At the PBE level, the (010) surface of Cd3ZnSe2Te2 [Cm] (8.9 Å film) shows an E_vac − E_CBM of 4.07 eV. At the PBE level, Na2CuInP2(0 0 1) [P-4m2, #115] (7.1 Å film) shows an E_vac − E_CBM of 2.08 eV. According to HSE06@PBE, Li4SiGeO6(0 1 0) [Cm, #8] (4.7 Å film) has an E_vac − E_CBM of 1.47 eV. At the PBEsol level, the (11-20) surface of Zn2STe [R3m] (4.0 Å film) shows an E_vac − E_CBM of 3.08 eV. At the LDA level, an ultrathin sheet of silver(I) nitrite (AgNO2) [Imm2, #44] (1 layer) shows an E_vac − E_CBM of 5.88 eV. According to HSE06@PBE, an ultrathin sheet of Sn2Ge6S3Se5 [Pm, #6] (1 layer) has an E_vac − E_CBM of 3.40 eV. At the PBE+D3(BJ) level, In3P2As(1 0 0) [I-4m2, #119] (8.5 Å film) shows an E_vac − E_CBM of 4.08 eV. According to revPBE+D3(BJ), Cd3ZnTe4(0 1 0) [Cm, #8] (11.3 Å film) has an E_vac − E_CBM of 3.49 eV. According to PBE+D3(BJ), an ultrathin sheet of InGaSe2 has an E_vac − E_CBM of 4.11 eV. According to r2SCAN+D3(BJ), an ultrathin sheet of ZrSn2S6 [C2/m, #12] (1 layer) has an E_vac − E_CBM of 5.61 eV. According to PBEsol, ScInN2(0 0 1) [I41/amd, #141] (4.5 Å film) has an E_vac − E_CBM of 3.80 eV. According to PBEsol, a (001)-oriented film of osmium diselenide (OsSe2) (about 9 Å thick, with S for the outermost Se) has an E_vac − E_CBM of 4.72 eV.